First-principles data

Calculations on the band of the antisymmetric deformation of SiH3 bonded to Si (4 modes per cell) at the reacting site after the step Si2H6(g) → SiH3* + SiH3* (at two neighbouring top atoms (bare Si and bare Si)) on otherwise hydrogen-terminated Si(111) surface (1.2 nm² cell) with r2SCAN+rVV10 (remark: the product may have lower forms) yield a min. harmonic freq. in the band of 928 cm-1 and a highest harmonic normal-mode frequency within the band of 942 cm-1. With RPBE at r2SCAN's lattice, we obtain for the vacancy–beryllium complex (V<sub>N</sub>–Be<sub>Ga</sub>) in GaN (charge 0, C3v symmetry, local vibrational mode: the highest of 3, 2-fold degenerate) (remark: may lie within the host's longitudinal optical band) a harmonic vibrational wavenumber of 809 cm-1. With optB88-vdW//rev-vdW-DF2, we obtain for the reaction CH2CCH* → CH2* + CHC* on Hf/N-terminated HfN(100) (remark: not checked against measurements) a reaction energy relative to isolated adsorbed species, without coadsorbate interactions of 0.77 eV. Calculations on an ordered monolayer of the carboxylic acid C13H10O2 (R-COOH → RCOO* + ½ H2, R = biphenyl-4-yl) on clean Rh(111) single-crystal surface (3.22 molecules per nm², 1 per cell) with rev-vdW-DF2 (remark: this kind of calculation missed its lab check; such tilts were far too large) yield a cant angle of the chains from the surface normal of 41 °. With DFT-r2SCAN, we obtain for S on Zn's site in zinc-blende ZnS (space group F-43m) (net spin 0 μB at charge +2 and 1 μB at charge +1) (remark: the spin is unsure; one charge would lose its carrier to a band; such barriers missed their lab check, and real ones can be far lower) a classical hole capture barrier at charge +1 from the configuration coordinate diagram of 0.33 eV and a Marcus barrier for hole capture in charge state +1 of 0.20 eV. With DFT-PBEsol, we obtain for the band of the O-H stretch of weakly hydrogen-bonded OH bonded to Si (one mode per cell) at the reacting site before the step O-Ru(C5H5)* + H2O + H2O → O-Ru(OH)* + CpH + H2O (earlier: RuCp2 binds at O-H and loses Cp as CpH) on α-cristobalite SiO<sub>2</sub>(101) surface with 4.9 single silanol groups per nm² (1.6 nm² cell) an average interatomic distance in the bonds that stretch of 0.986 Å. With TASK, we obtain for substitutional Sc on an Hf site near the amorphous HfO<sub>2</sub>/amorphous SiO<sub>2</sub> interface (0.0 Å into the amorphous HfO2 from interface 2, at a site bonded to 7 O) (remark: one site in one model; one charge is only metastable; the glass itself may hold the carrier; involves a charge at which the stack's own anions bond to each other; the same calculation in HSE06 missed its lab check) an ε(+1/0) − E<sub>VBM</sub>, a-HfO<sub>2</sub> of -0.16 eV and an ε(+1/-1) − E<sub>VBM</sub>, a-HfO<sub>2</sub> of -0.17 eV. Calculations on the gallium–carbon complex (Ga<sub>Al</sub>–C<sub>O</sub>) in sapphire (Al<sub>2</sub>O<sub>3</sub>) (charge +2, atom: C with 2 O at 1.52 to 1.56 Å, 1 Ga at 1.98 Å and 2 Al at 2.05 to 2.13 Å, part of the defect) with PBEsol ΔSCF on r2SCAN geometries (remark: such values missed their lab check; less sure, as charge may have moved towards the hole) yield a ΔE<sub>B</sub>(C 1s) relative to C_Al (q = +1) of -4.24 eV. With DFT-r2SCAN, we obtain for Ni at the Σ13 (431)[-111] symmetric tilt grain boundary in fcc Cu (one solute atom per 0.98 nm²) (remark: only its sign was checked against measurements) a Rice-Wang strengthening energy per solute atom (positive = strengthening, negative = embrittling), solute in its most stable site on either fracture surface of -0.01 eV and a ΔW<sub>sep</sub> (solute at its lowest-energy fracture-surface site) of 0.00 J/m2. With HSE06 (partly with r2SCAN force constants) + T-matrix and Boltzmann transport, we obtain for a tungsten substitutional on carbon (W<sub>C</sub>) in 4H-SiC (space group P6<sub>3</sub>mc, No. 186) (4H polytype, hexagonal (h) C site, charge +2, W relaxed off the site, like an interstitial beside a vacancy, no free-carrier scattering, averaged over directions) (remark: the same calculation in r2SCAN missed its lab check on dopants that give free carriers; the defect's scattering is probably a little low; from a small supercell, whose images affect the defect strongly) a concentration of defects at which the phonon thermal conductivity at 300 K falls by 10% of 6.3e+17 cm^-3 and a concentration of defects at which the phonon thermal conductivity at 300 K falls by 50% of 1.1e+19 cm^-3. With PBEsol on r2SCAN geometries, we obtain for vacancy-mediated rhenium diffusion in TiSi (space group Pnma, No. 62) (on Ti's site, paired with a vacancy of Ti, axes b < c < a) (remark: not checked against measurements) a solute–vacancy binding energy (positive = attractive) of 0.42 eV. With RPBE on r2SCAN geometries, we obtain for substitutional Re on the Ta site in amorphous Ta<sub>50</sub>C<sub>25</sub>N<sub>25</sub> (mean over sites) (remark: not checked against measurements; a learned potential made the glass) an E<sub>sub</sub> (vs. bulk Re and bulk Ta) of 1.44 eV.